First-principles data

ZrTi2Ni9 (R-3m), (0001) surface, 18.7 Å film by DFT-LDA (remark: doubtful: it includes the strain energy of another functional's geometry) -> γ_surf 2.63 J/m²
Ru6NbTa2Ti3 (P4mm, no. 99), neutral ruthenium-on-titanium antisite (site 3 of 3), 24-atom host supercell by DFT-LDA -> electronic density of states near the Fermi level (within about 0.4 eV) 0.915 states/eV per atom